DFT results

crystal  space group  system  theory  remark  Bader charge of the Na atom (defect charge +1) [e]  Bader charge of the Na atom (defect charge -1) [e]  Bader charge of the Na atom (defect charge -3) [e]
ZrHfO₄  #2  Na_Zr defect, chemically ordered alloy  DFT (r2SCAN)  this charge state isn't settled  0.86  0.87  0.87